Simulation summary

compound & space group & case & method & remark & vacancy–solute binding energy, positive for attraction [eV] \\
\hline
cubic titanium nitride & Fm$\bar{3}$m & vacancy-mediated migration of bismuth, on Ti's site, paired with a vacancy of Ti & RPBE on r2SCAN geometries & not checked against measurements & 0.45 \\
RuSi & Pm-3m & Ag migration by the vacancy mechanism, on Ru's site, paired with a vacancy of Ru & r²SCAN & not checked against measurements; may not be converged with the cell's size & 0.36 \\